Calculated properties

According to WC, PdNi₂Al [P4/mmm] (-1.5% [001] uniaxial strain, lateral dimensions fixed) has a magnetic moment per atom of 0.10 μB/atom.
At the r2SCAN level, BaAl₂Se₂Te₂ [Cccm] (uniaxial [100] strain of +1%) shows a distance from Ba to its farthest first-shell neighbor of 3.571 angstrom and a mean ε_trans of -0.259 %.
According to LDA, YSc₂AlN₄ [R3̄m] has a mean atomic volume of 10.9 A^3/atom.
According to r²SCAN+D3(BJ)-ATM, Y₂InCu₃O₆ [C2/m] has a highest phonon frequency at q = 0 for the cell used in the calculation of 678.8 1/cm.
According to LAK, MgNbCuNi [F4̄3m] has a computed energy band gap of 0.00 eV.
At the SevenNet-0 (machine-learned potential) level, Au₄MnCu [P2/m] shows a highest phonon frequency at q = 0 for the cell used in the calculation of 171.7 1/cm.
At the r²SCAN+rVV10 level, AlBN₂ [Pm] (uniaxial [100] strain of +2%) shows a mean atomic volume of 9.6 A^3/atom.
According to TASK, Li₃Au₃H₄F₂ [Cm] (remark: doubtful) has a directional harmonic mean hole mass ⟨1/mh*⟩⁻¹ of 0.356 m0.
At the PET-OMat-S+D3(BJ) (machine-learned potential) level, ordered K₀.₅Na₀.₅PbBr₃ [R3] (uniaxial [11̄00] strain of +2.4%) shows an elastic strain energy of 0.776 meV atom⁻¹ and an applied uniaxial stress (σ > 0 for tension) of 0.292 GPa.
At the PBEsol level, HfSnSi₂CGe₃ [Cm] shows a ΔEf of 0.21 eV atom⁻¹.
At the HISS level, Ba₂Mg₃Al [R3̄m] (remark: without LO-TO splitting) shows a highest Γ-point phonon frequency of 222 1/cm.
According to HSE06, Au₂Ge₂BiSb [Pm] (uniaxial [001] strain of +1%) (remark: doubtful: it relaxed to a cell whose proportions differ from the given one's by over 8%) has an average DOS within approximately ±0.2 eV of the Fermi level of 0.399 states/eV per atom, an elastic strain energy of 0.444 meV atom⁻¹ and an applied uniaxial stress (σ > 0 for tension) of 0.526 GPa.
According to PBEsol, CsK2Cu3As2 [R-3m] (at 4 GPa) has a mean atomic volume of 22.4 A^3/atom.
According to AM05, Ca₃Sn₂GeTe₆ [P1] (remark: doubtful: it includes the strain energy of another functional's geometry) has a CaGeTe₂–CaSnTe₂ mixing energy (Pm endmembers as reference) of 1.199 meV atom⁻¹.
According to PBEsol, K2NiF4-type Ca2SiO4 [I4/mmm] (+2% biaxial strain in the (100) plane, other dimensions held) has an elastic strain energy of 9.939 meV atom⁻¹ and a mean in-plane stress (negative in compression) of 7.152 GPa.
According to MACE-MPA-0 (machine-learned potential), MgLa₃N [Pm3̄m] has a mean atomic volume of 27.6 A^3/atom.
At the sX-LDA level, MgTa₂Zr [P4mm] shows a computed energy band gap of 0.00 eV.
At the HSE06 level, CsAg₃Se₂ [P3̄m1] shows a computed min. direct gap of 3.102 eV.
According to PBEsol, Sr2HfZr2O8 [C2/m] has a bulk modulus K of 115 GPa.
At the HSE06 level, KAgO₂ [C2/c] (+0.5% (001) biaxial strain) shows a computed energy band gap of 2.88 eV.
At the BLYP level, BaRu₂O₆ [P3̄1m] shows an average DOS within approximately ±0.2 eV of the Fermi level of 0.589 states/eV per atom.
According to HSE06, Tl₂SCl₆ [Immm] (remark: without LO-TO splitting) has a highest Γ-point phonon frequency of 337 1/cm.
At the PBEsol on HSE06 bands + spin-orbit coupling level, InGaN2 [P-4m2] (-1% biaxial strain in the (100) plane) shows a spherically averaged electron mobility μn (300 K) of 3018 cm² V⁻¹ s⁻¹, an electron mobility at 300 K averaged over directions in the strained plane of 2918 cm² V⁻¹ s⁻¹, an electron mobility perpendicular to the strained plane at 300 K of 3218 cm² V⁻¹ s⁻¹, a direction-averaged hole drift mobility at 300 K of 179.0 cm² V⁻¹ s⁻¹, an average μh in the strain plane at 300 K of 249.8 cm² V⁻¹ s⁻¹ and a μh,⊥ (⊥ to strained plane, T = 300 K) of 37.56 cm² V⁻¹ s⁻¹.
According to rVV10, VWMo₂S₆Se₂ [P1] has an average DOS within approximately ±0.4 eV of the Fermi level of 0.386 states/eV per atom, a Hill-averaged shear modulus GH of 32.94 GPa, an isotropic Young's modulus in the Voigt–Reuss–Hill (VRH) scheme of 82.45 GPa, a highest phonon frequency at q = 0 for the cell used in the calculation of 392.4 1/cm, a WMoS₃Se–VMoS₃Se mixing energy (Cm endmembers as reference) of -0.276 meV atom⁻¹ and a Poisson's ratio (Hill) of 0.252.